When the 119Sn Mössbauer spectrum of Cs3RbCd2Sn2 [Pm] is calculated with DFT-r2SCAN, the mean isomer shift against CaSnO3 or SnO2 is 2.08 mm/s.
We ran r²SCAN+rVV10 on C19H24Cl2N2O9 [P1] and found that its electrons per atom (filled shells, N 2p) is 3.4, its band centre from the valence band top (filled shells, N 2p) is -6.68 eV, its electrons per atom (filled shells, Cl 3p) is 1.4 and its band centre from the valence band top (filled shells, Cl 3p) is -7.62 eV.
We ran DFT-r2SCAN on PPdSr [Pmc21] and found that its mean Bader basin volume (Sr) is 18.6 Å³, its mean Bader basin volume (Pd) is 23.2 Å³ and its mean Bader basin volume (P) is 24.1 Å³.
When CaCl2H6N2 [Imma] is calculated with r²SCAN+rVV10, the nearest neighbours (N–H) is 1.02 Å, the nearest neighbours (Ca–N) is 2.47 Å and the nearest neighbours (H–Cl) is 2.53 Å.
When Al2Cu2PdRhTi2 [P-4m2] is calculated with DFT-r2SCAN, the electrons per atom (filled shells, Ti 3d) is 2.9, the band centre from the Fermi level (filled shells, Ti 3d) is -2.20 eV, the electrons per atom (filled shells, Rh 4d) is 8.4, the band centre from the Fermi level (filled shells, Rh 4d) is -3.22 eV, the electrons per atom (filled shells, Pd 4d) is 9.2 and the band centre from the Fermi level (filled shells, Pd 4d) is -4.13 eV.
When Gd2O8PV [I-4m2] is calculated with DFT-r2SCAN, the mean Bader basin volume (Gd) is 13.9 Å³, the mean Bader basin volume (V) is 7.3 Å³, the mean Bader basin volume (P) is 2.8 Å³ and the mean Bader basin volume (O) is 14.9 Å³.
We ran DFT-r2SCAN on AlGeTm [Cmcm] and found that its mean Bader basin volume (Tm) is 16.1 Å³, its mean Bader basin volume (Al) is 14.5 Å³ and its mean Bader basin volume (Ge) is 27.7 Å³.
We ran DFT-r2SCAN on La2(CN2)NCl [Cmmm] and found that its field gradient Vzz (C) is -4.00 ×10²¹ V/m², its field gradient's asymmetry (C) is 0.05, its field gradient Vzz (Cl) is 1.47 ×10²¹ V/m², its field gradient's asymmetry (Cl) is 0.06, its quadrupole coupling size (Cl) is 2.91 MHz and its highest NQR line (Cl) is 1.45 MHz.
When AlMg3Pd3 [R-3m] is calculated with DFT-r2SCAN, the interband ε2 (0.5 eV) is 72, the interband ε2 (0.75 eV) is 63, the interband ε2 (1 eV) is 48, the interband ε2 (1.25 eV) is 25, the interband ε2 (1.5 eV) is 15 and the interband ε2 (2 eV) is 6.2.
We ran r²SCAN+rVV10 on BeSiSb2 [I-42d] and found that its field gradient Vzz (Be) is -0.011 ×10²¹ V/m², its field gradient's asymmetry (Be) is 0.00, its quadrupole coupling size (Be) is 0.014 MHz, its highest NQR line (Be) is 0.007 MHz, its field gradient Vzz (Si) is 0.116 ×10²¹ V/m² and its field gradient's asymmetry (Si) is 0.00.
We ran DFT-r2SCAN on BaCaAu2Al2 [P-3m1] and found that its plasma frequency is 4.38 eV, its rms Fermi velocity is 5.24 ×10⁵ m/s, its resistivity times mean free path is 15.4 ×10⁻¹⁶ Ω m², its lowest plasma frequency is 1.45 eV, its highest plasma frequency is 5.27 eV and its resistivity times mean free path along best axis is 10.8 ×10⁻¹⁶ Ω m².
We ran DFT-r2SCAN on Rb3TbDy2O6 [C2/m] and found that its distance to the next valence band is 0.00 eV.
When Ag3Ba2Zn2 [C2/m] is calculated with DFT-r2SCAN, the formation energy is -0.17 eV per atom.
When CoNi8Rh4 [C2/m] is calculated with DFT-r2SCAN, the resistivity times mean free path along worst axis is 11.6 ×10⁻¹⁶ Ω m² and the spin polarisation of current is 31 %.
We ran DFT-HSE06 on NpTiCl6 [C2/m] and found that its calculated least direct gap is 2.14 eV.
We ran r²SCAN+rVV10 on C28H22Cl2N4O8Re2 [P-1] and found that its electron mass (at 28° from the normal to the bc plane) is 26 m_e.
When Cl6In2MnTl2 [C2/m] is calculated with r²SCAN+U+rVV10, the mean electron effective mass is 0.60 electron masses.
We ran r²SCAN+U on Sr2CeUO6 [P21/c] and found that its field gradient Vzz (Sr) is -6.00 ×10²¹ V/m², its field gradient's asymmetry (Sr) is 0.51, its quadrupole coupling size (Sr) is 44.3 MHz and its highest NQR line (Sr) is 7.22 MHz.
We ran DFT-r2SCAN on SrCo3P2 [C2/m] and found that its mean Bader basin volume (Sr) is 16.8 Å³, its mean Bader basin volume (Co) is 12.2 Å³ and its mean Bader basin volume (P) is 17.3 Å³.
We ran r²SCAN+SOC on HfMo6O24Tl8 [C2/m] and found that its r2SCAN gap with the coupling is 3.56 eV.
We ran r²SCAN+SOC on γ-Na2BeF4 [Pnma] and found that its r2SCAN gap with the coupling is 7.72 eV.
We ran r²SCAN+rVV10 on P2TeY3 [P63/mmc] and found that its band centre from the Fermi level (filled shells, Te 5p) is -3.79 eV.
We ran DFT-r2SCAN on Mg5SbSc6 [Cmmm] and found that its sizes of spin moments (with spin-orbit coupling, Sc) is 0.23 μB.
When TiFeRuAl [F-43m] is calculated with DFT-r2SCAN, the log moment slope with log volume is 2.82 and the hydrostatic bulk modulus is 181 GPa.
We ran DFT-r2SCAN on BFeMn [Pnma] (remark: metallic, and in good metals electrons carry most of the heat) and found that its bulk over shear modulus is 1.55, its longitudinal sound speed is 7.56 km/s, its transverse sound speed is 4.45 km/s, its mean sound speed is 4.94 km/s, its Debye temperature is 693 K and its minimum lattice thermal conductivity is 2.0 W/(m K).
When AgPd7Te2 [I4/mmm] is calculated with DFT-r2SCAN, the resistivity times mean free path along worst axis is 18.6 ×10⁻¹⁶ Ω m².
When Gd2NaO6W [C2/m] is calculated with r²SCAN+U, the energy above hull is 113 meV/atom and the density is 7.71 g/cm³.
We ran r²SCAN+U on CrO8S2Tl [P-3] and found that its hole mass (in the ab plane) is 9.8 m_e and its hole mass (along c) is 46 m_e.
We ran DFT-r2SCAN on AuF6Na2 [P21/c] and found that its sizes of spin moments (with spin-orbit coupling, Au) is 0.39 μB and its net spin moment (with spin-orbit coupling) is 0.99 μB per formula unit.
We ran r²SCAN+U on EuI3SbYb2 [P4/mmm] and found that its mean spins with what they induce (Eu) is 6.98 μB.
When CCoSi2WY2 [Cm] is calculated with DFT-r2SCAN, the nearest neighbours (Co–C) is 1.83 Å, the nearest neighbours (W–C) is 1.93 Å, the nearest neighbours (Co–Si) is 2.33 Å and the nearest neighbours (Y–C) is 2.58 Å.
We ran DFT-r2SCAN on IrRh4Sc5 [P4/mmm] and found that its bulk modulus is 157 GPa.